AlRh₂Ta [I4/mmm], neutral Al monovacancy (VAl), 32-site supercell / r²SCAN / density of states within about 0.4 eV of the Fermi level 0.367 states/eV per atom